Calculated properties

Calculations on HfRb₂O₃ [Cmcm] with r²SCAN yield a ρ_calc of 5.69 g cm⁻³, an E_hull (compound itself excluded from the hull) of -50 meV/atom and an atomization energy per atom of 5.44 eV/atom.

Calculations on Al₂HgSiO₆ [C2] with r²SCAN yield a ρ_calc of 5.80 g cm⁻³, an E_hull (compound itself excluded from the hull) of 51 meV/atom and an atomization energy per atom of 5.53 eV/atom.

With r²SCAN, we obtain for Ir₆Th₂Y₅ [I4/mmm] a ρ_calc of 12.03 g cm⁻³, an atomization energy per atom of 6.57 eV/atom and a DOS at the Fermi level of 0.605 per eV per atom.

With r²SCAN+rVV10, we obtain for HfCs₂I₄Br₂ [Imm2] a ρ_calc of 5.03 g cm⁻³, an E_hull (compound itself excluded from the hull) of 9 meV/atom and an atomization energy per atom of 3.50 eV/atom.

With GGA-PBEsol, we obtain for orthorhombic Mo₃Y₂O₁₂ [Pbcn] a ρ_calc of 3.08 g cm⁻³ and an E_hull (compound itself excluded from the hull) of -16 meV/atom. In the lab, Mo3Y2O12 (tetragonal, P-421m) shows a density of 4.79 g/cm³.

With r²SCAN, we obtain for ZnMgSi₂O₆ [R3] a ρ_calc of 4.79 g cm⁻³, an E_hull (compound itself excluded from the hull) of 223 meV/atom and an atomization energy per atom of 5.51 eV/atom.

Calculations on Sb4Se3 [R-3m] with r²SCAN+rVV10 yield a ρ_calc of 6.04 g cm⁻³, an E_hull (compound itself excluded from the hull) of 22 meV/atom, an atomization energy per atom of 2.94 eV/atom and a DOS at the Fermi level of 0.07 per eV per atom.

Calculations on SrZn4 [I4/mmm] with r²SCAN yield a ρ_calc of 5.79 g cm⁻³, an E_hull (compound itself excluded from the hull) of 18 meV/atom, an atomization energy per atom of 1.78 eV/atom and a DOS at the Fermi level of 0.48 per eV per atom.

With r²SCAN+rVV10, we obtain for V₂O₅ [C2/m] a ρ_calc of 3.50 g cm⁻³, an E_hull (compound itself excluded from the hull) of 8 meV/atom and an atomization energy per atom of 5.94 eV/atom. Experimentally, V2O5 (Pmmn) has a density of 3.357 g/cm³ and a cohesive energy of 5.68 eV per atom (atomization enthalpy at 298 K, from measured heats, thermochemical cycle).

Calculations on YSiTe3 [P-1] with r²SCAN+rVV10 yield a ρ_calc of 4.93 g cm⁻³, an E_hull (compound itself excluded from the hull) of -21 meV/atom and an atomization energy per atom of 4.25 eV/atom.

Calculations on YLaTlRbSe₄ [P2/m] with r²SCAN+rVV10 yield a ρ_calc of 5.60 g cm⁻³, an E_hull (compound itself excluded from the hull) of 5 meV/atom and an atomization energy per atom of 4.66 eV/atom.

With r²SCAN, we obtain for TiHf₈ScN₁₂ [Cm] a ρ_calc of 10.88 g cm⁻³, an E_hull (compound itself excluded from the hull) of 37 meV/atom, an atomization energy per atom of 7.22 eV/atom and a DOS at the Fermi level of 0.21 per eV per atom.